First-principles data

[r²SCAN] glassy Si₄₀N₄₀O₂₀, Pd-on-Si substitution, Δμ_Pd = 0 (fcc Pd), Δμ_Si = 0 (elemental Si), E_F − E_VBM = 0, site average (remark: the same calculation in HSE06 failed its lab check in oxides; a learned potential made the glass): formation energy of the defect with charge +1 = 6.82 eV, formation energy of the defect with charge 0 = 6.75 eV, formation energy of the defect with charge -1 = 7.41 eV, formation energy of the defect with charge -2 = 9.02 eV